bulk crystalline HfF4 in C2/c, etch reaction HfF4(s) + 3 HI(g) → HfFI3(g) + 3 HF(g) | r2SCAN+rVV10 | energy of the overall reaction per atom removed 3.70 eV
fluorinated α-Al2O3(0001), θ(F) = 15.3 nm⁻², reaction Al* + 3 F* + 2 THF(g) → Al vacancy + AlF3(THF)2(g) at a top Al atom (originally bonded to 3 O and 3 F), 1.37 nm² supercell | r2SCAN+rVV10 (remark: not checked against measurements) | energy of the overall reaction per atom removed 2.22 eV